Simulation summary

Crystal  Symmetry  System  Method  Remark  Electron affinity [eV]
MgBaF4  -  thin film exposing the (010) face, about 7 Å thick, with Cl for the outermost F  HSE06  -  2.57
BiInS2  P2_1/m, #11  (010) face, 11.1 Å film  SG4  -  4.61
K2HgSeTe  P21/m  (100) surface, 15.9 Å film  HSE06  -  2.48
ReLi5N4  Pmmn, #59  (010) face, 13.4 Å film  r2SCAN  -  1.36
BaCu2P4  Fddd  (010) surface, 5.0 Å film  HSE12s  -  3.46
Li2TeS3  P2_1/c, #14  (010) face, 5.7 Å film  HSE06  -  3.31
SnPS3  -  sheet  HSE06  -  3.78
InLuI6  C2, #5  2D form, 2 layers  LDA  -  4.95
Cd3Mg2Se2Te3  Imm2, #44  (100) face, 6.7 Å film  r2SCAN+rVV10  doubtful: the cells may differ in a second way, such as a distortion that only some of them made, so their differences needn't come from the stated change  3.74
KHg2AlS4  I222  (100) surface, 12.8 Å film  r2SCAN  -  3.95
SnPbMgSe3  P3m1, #156  (11-20) face, 8.3 Å film  HISS  -  3.28
PdF4  Cmce  sheet, 1 layer  HISS  doubtful  10.02